First-principles data

According to PBEsol on r²SCAN+rVV10 geometries, a free-standing (101) film of 5 cation layers cut from tetragonal (P42/nmc) Hf0.5Zr0.5O2 (indexed on a 3.6 × 3.6 × 5.2 Å cell, Hf and Zr in alternate planes, with 3 H2O taken up on each face per 45 Å² cell) (remark: not checked against measurements; it may have no barrier to the lower form; only metastable) has a relative energy (references: bulk monoclinic P21/c and free H$_2$O, 0 K) of 89.2 meV per cation.

At the r²SCAN on r²SCAN+rVV10 geometries level, a free-standing ($\bar{1}$01) slab of monoclinic (P21/c) HfO$_2$ with 8 cation layers (with 4 H2O taken up on each face per 35 Å² cell) (remark: not checked against measurements) shows a relative energy (references: bulk monoclinic P21/c and free H$_2$O, 0 K) of -156.3 meV per cation.